Calculated properties

At the r²SCAN level, an O atom (bonded to 1 Ga and 2 Zn; 3.55 Å from the defect) at interstitial H (charge -1; as a hydroxyl; nearest metals Zn at 2.4 Å, In at 2.5 Å, In at 2.5 Å, In at 2.6 Å and Ga at 2.9 Å) in amorphous InGaZnO4 of low density (5.53 g/cm³) (remark: such values missed their lab check; a learned potential made the glass; it may ionize in a larger cell; metals trap two of the electrons, and in HSE06 such forms are almost never as stable as charge +1) shows a ¹⁷O quadrupole coupling constant (C_Q) of 5.46 MHz and an EFG asymmetry parameter η of 0.17.